DFT results

Crystal; Space group; Case; Method; Result; measured
La₂Te₅; P2₁/m; P on the Te site (site 5 of 5), on 1 of 20 sublattice sites; r2SCAN+D3(BJ); "lattice constant a 4.457 Å; unit-cell parameter b 4.447 Å; c-axis lattice parameter 22.66 Å; average distance from the dopant site to its 6 nearest neighbors 3.159 Å; ΔV/V (per-atom volumes) -0.360 %"; -
Mg3Zn3Se4Te2; P3m1; Sb substituting for Te (site 1 of 2), 1 in 6; r2SCAN meta-GGA; "lattice constant a 4.202 Å; c-axis lattice parameter 20.82 Å; average distance from the dopant site to its 4 nearest neighbors 2.642 Å; ΔV/V (per-atom volumes) -0.093 %"; -
TaW₂; I4/mmm; Ti on the W site, on 1 of 18 sublattice sites; r2SCAN meta-GGA; "lattice constant a 3.198 Å; c-axis lattice parameter 9.669 Å; average distance from the dopant site to its 8 nearest neighbors 2.785 Å; ΔV/V (per-atom volumes) 0.113 %"; -
In₈Te₃Se₃S₂; Pm; Zn on the In site (site 7 of 8), on 1 of 16 sublattice sites; r2SCAN+D3(BJ); "lattice constant a 7.085 Å; unit-cell parameter b 4.102 Å; c-axis lattice parameter 16.92 Å; average distance from the dopant site to its 4 nearest neighbors 2.509 Å; ΔV/V (per-atom volumes) -2.233 %"; -
MgSe; Pmmn; Ca on the Mg site (site 2 of 2), on 1 of 24 sublattice sites; HSE06 hybrid DFT; "lattice constant a 4.245 Å; unit-cell parameter b 13.07 Å; c-axis lattice parameter 6.216 Å; average distance from the dopant site to its 4 nearest neighbors 2.808 Å; ΔV/V (per-atom volumes) 1.156 %"; -
Ti₃Co₄Al; P4/mmm; Sn on the Al site, on 1 of 4 sublattice sites; r2SCAN meta-GGA; "lattice constant a 4.198 Å; c-axis lattice parameter 5.937 Å; average distance from the dopant site to its 8 nearest neighbors 2.638 Å; ΔV/V (per-atom volumes) 1.728 %"; -
RbK₂Bi; P6̄m2; -; r2SCAN meta-GGA; "lattice constant a 6.231 Å; c-axis lattice parameter 11.26 Å; D_calc 3.269 g/cm^3; mean nearest-neighbor separation 3.671 Å; shortest interatomic contact 3.597 Å"; -
TaPt₉Ga₂; P4/mmm; Si on the Ga site, on 1 of 8 sublattice sites; r2SCAN meta-GGA; "lattice constant a 3.934 Å; c-axis lattice parameter 11.79 Å; average distance from the dopant site to its 12 nearest neighbors 2.784 Å; ΔV/V (per-atom volumes) 0.051 %"; -
AuAg5; P4/mmm; -; r2SCAN meta-GGA; "lattice constant a 2.889 Å; c-axis lattice parameter 12.44 Å; D_calc 11.78 g/cm^3; mean nearest-neighbor separation 2.889 Å; shortest interatomic contact 2.889 Å"; -
PtNi₃; Cmmm; -; r2SCAN meta-GGA; "lattice constant a 5.129 Å; unit-cell parameter b 10.32 Å; c-axis lattice parameter 3.593 Å"; -
Pt₂Ag; I4/mmm; Pd on the Pt site, on 1 of 18 sublattice sites; r2SCAN meta-GGA; "lattice constant a 2.759 Å; c-axis lattice parameter 12.49 Å; average distance from the dopant site to its 12 nearest neighbors 2.807 Å; ΔV/V (per-atom volumes) -0.082 %"; -
Cd₃HgTe₄; Amm2; Ag on the Hg site, on 1 of 4 sublattice sites; r2SCAN meta-GGA; "lattice constant a 4.627 Å; unit-cell parameter b 9.259 Å; c-axis lattice parameter 13.07 Å; average distance from the dopant site to its 4 nearest neighbors 2.779 Å; ΔV/V (per-atom volumes) -0.905 %"; -
Tl₄PbTe₃; I4/mcm; Sb on the Te site (10-fold site), x_Sb = 16.7%; r2SCAN meta-GGA; "lattice constant a 8.867 Å; c-axis lattice parameter 13.38 Å; average distance from the dopant site to its 10 nearest neighbors 3.526 Å; ΔV/V (per-atom volumes) -1.503 %"; -
La3SnO; R-3m; -; r2SCAN meta-GGA; "lattice constant a 7.157 Å; c-axis lattice parameter 8.763 Å"; -
Zr2PdAu; P4/mmm; Hg substituting for Au, 1 in 8; r2SCAN meta-GGA; "lattice constant a 4.342 Å; c-axis lattice parameter 4.017 Å; average distance from the dopant site to its 12 nearest neighbors 3.019 Å; ΔV/V (per-atom volumes) 0.427 %"; -
BaGa₄O₇; Pmn2₁; Ge on the Ga site (site 1 of 2), x_Ge = 12.5%; r2SCAN meta-GGA; "lattice constant a 13.13 Å; unit-cell parameter b 5.270 Å; c-axis lattice parameter 5.055 Å; average distance from the dopant site to its 4 nearest neighbors 1.781 Å; ΔV/V (per-atom volumes) 2.226 %"; -
Zr₂Si; I4/mcm; Bi on the Si site, on 1 of 8 sublattice sites; r2SCAN meta-GGA; "lattice constant a 6.676 Å; c-axis lattice parameter 5.376 Å; average distance from the dopant site to its 10 nearest neighbors 2.919 Å; ΔV/V (per-atom volumes) 2.932 %"; -
LaPdCuSn2; P21/m; -; r2SCAN meta-GGA; "lattice constant a 4.550 Å; unit-cell parameter b 4.507 Å; c-axis lattice parameter 10.79 Å; D_calc 8.200 g/cm^3; mean nearest-neighbor separation 2.749 Å; conventional-cell β 91.08 deg"; -
Ag₂HgO₄; I4₁/a; -; HSE06 hybrid DFT; "lattice constant a 5.971 Å; c-axis lattice parameter 10.05 Å"; -
MAX-phase Ta₂GaC; -; -; DFT (PBEsol); "lattice constant a 3.096 Å; c-axis lattice parameter 13.50 Å"; a = 3.1, c = 13.57 Å (MAX phase)
YScN₂; C2; P on the N site (site 1 of 3), on 1 of 24 sublattice sites; r2SCAN meta-GGA; "lattice constant a 5.828 Å; unit-cell parameter b 10.06 Å; c-axis lattice parameter 5.825 Å; average distance from the dopant site to its 6 nearest neighbors 2.548 Å; ΔV/V (per-atom volumes) 2.606 %"; -
hexagonal LiO; -; Cu on the Li site (site 2 of 2), x_Cu = 6.25%; r2SCAN meta-GGA; "lattice constant a 3.161 Å; c-axis lattice parameter 8.320 Å; average distance from the dopant site to its 6 nearest neighbors 2.016 Å; ΔV/V (per-atom volumes) 7.414 %"; -
LaIr; P6₃/mmc; Y on the La site, on 1 of 16 sublattice sites; r2SCAN meta-GGA; "lattice constant a 4.471 Å; c-axis lattice parameter 5.759 Å; average distance from the dopant site to its 6 nearest neighbors 2.914 Å; ΔV/V (per-atom volumes) -0.634 %"; -
Zn₈S₄Se₃Te; P3m1; -; r2SCAN meta-GGA; "lattice constant a 3.948 Å; c-axis lattice parameter 25.84 Å"; -
TiFeO₄; I4̄m2; -; r2SCAN meta-GGA; "lattice constant a 3.782 Å; c-axis lattice parameter 9.235 Å"; -
PtAu2Sn3; R-3c; Ge substituting for Sn, 1 in 12; r2SCAN meta-GGA; "lattice constant a 7.295 Å; c-axis lattice parameter 16.89 Å; average distance from the dopant site to its 6 nearest neighbors 2.719 Å; ΔV/V (per-atom volumes) -1.140 %"; -
Co₄Ni; Immm; -; DFT (PBEsol); "lattice constant a 2.443 Å; unit-cell parameter b 3.486 Å; c-axis lattice parameter 12.22 Å; D_calc 9.396 g/cm^3; mean nearest-neighbor separation 2.433 Å; shortest interatomic contact 2.431 Å"; -
alpha-SrSiO₃; C2/c; Sc on the Sr site (site 1 of 2), on 1 of 6 sublattice sites; r2SCAN meta-GGA; "lattice constant a 11.94 Å; unit-cell parameter b 7.105 Å; c-axis lattice parameter 10.90 Å; average distance from the dopant site to its 8 nearest neighbors 2.521 Å; ΔV/V (per-atom volumes) -3.336 %"; -
HfSn₂GeO₈; P4̄m2; S on the O site (next to 1 Hf and 2 Sn), on 1 of 16 sublattice sites; r2SCAN meta-GGA; "lattice constant a 3.892 Å; c-axis lattice parameter 10.97 Å; average distance from the dopant site to its 3 nearest neighbors 2.397 Å; ΔV/V (per-atom volumes) 6.898 %"; -
Ti₅CN₄; I4/mmm; -; r2SCAN meta-GGA; "lattice constant a 3.004 Å; c-axis lattice parameter 21.27 Å; D_calc 5.318 g/cm^3; mean nearest-neighbor separation 2.118 Å; shortest interatomic contact 2.116 Å"; -
3R-TaSe2; R3m; In substituting for Ta, 14.3% In; r2SCAN+D3(BJ); "lattice constant a 3.501 Å; c-axis lattice parameter 19.24 Å; average distance from the dopant site to its 6 nearest neighbors 2.751 Å; ΔV/V (per-atom volumes) 2.825 %"; -
Ga7Te10; R32; Zr substituting for Ga (site 1 of 3), 1 in 14; r2SCAN meta-GGA; "lattice constant a 14.75 Å; c-axis lattice parameter 18.01 Å; average distance from the dopant site to its 4 nearest neighbors 2.839 Å; ΔV/V (per-atom volumes) 2.203 %"; -